Computed values

We ran DFT (r2SCAN) on HfPd6Te (P4/mmm) and found that its real part of the relative permittivity at 633 nm is 11 and its absorptive part ε_2 of the complex permittivity for 633 nm light is 20.
We ran DFT (r2SCAN) on monoclinic AcLi3S6Y2 (C2/m) and found that its computed lowest direct energy gap with spin–orbit effects is 3.00 eV.